[r2SCAN+U] CoF2 (P42/mnm), neutral Co vacancy, Co-rich: formation energy = 5.24 eV
[r2SCAN, with faces that a learned potential relaxed and DFT didn't] Pb3La5O (I4/mcm), face: (0 0 1): formation energy of a 5 nm particle, from slabs that a learned potential relaxed and DFT didn't = -1.122 eV per atom
[PBEsol] Pd3Te2 (Cmcm): formation energy = -0.35 eV/atom
[r2SCAN] Zr3O (Imma): density = 6.68 g/cm³, energy above competing phases = 6 meV/atom, cohesive energy = 6.49 eV/atom, states at Fermi level = 0.31 per eV per atom
[r2SCAN] GaMo2WB3 (Cmcm): shear modulus = 173 GPa, Young's modulus = 431 GPa
[r2SCAN] GaCu6Ge(112) surface (P4/mmm): surface energy = 1.12 J/m2
[r2SCAN+rVV10] HoPSe4 (P-1): bulk modulus = 22 GPa
[r2SCAN+rVV10] TaI2Cl2 (Immm): density = 5.57 g/cm³, energy above competing phases = -15 meV/atom, cohesive energy = 3.89 eV/atom
[the study of a defect (r2SCAN, against HSE06's band edges)] beryllium oxide (F-43m), point defect Na_i: defect's formation energy in mid-gap, under the growth that favours it = 7.02 eV, mid-gap cost of interstitial Na from its element = 7.02 eV
[r2SCAN] Ti2MnO4 (Fd-3m): bulk modulus = 176 GPa
[r2SCAN] BeMgSi2As4(100) surface (I-4): ionization energy = 4.90 eV
[r2SCAN] In2Zr6C3Se6 (P63/m), (0001) surface: surface energy = 0.10 J/m2
[r2SCAN] Fe3CuYSr4O11 (I4mm): formation energy = -2.47 eV/atom
[r2SCAN+rVV10] Zn3BaS4(10-10) surface (P3_121): surface energy = 0.70 J/m2
[r2SCAN] ThMo2O8 (P21/c): formation energy = -2.70 eV/atom; vs measured: ThMo2O8 (phase not stated): formation enthalpy = -2742.2 kJ/mol, or -2.5837 eV/atom (298.15 K, solution calorimetry)
[r2SCAN] ScNb4Ge3 (I4/mcm) (remark: the magnetic order is undecided): largest atomic moment = 0.21 μB, magnetisation = 0.03 T, size of the spin polarisation at Fermi level = 6 %, lead of parallel spins over the best other order = 0.0 meV per magnetic atom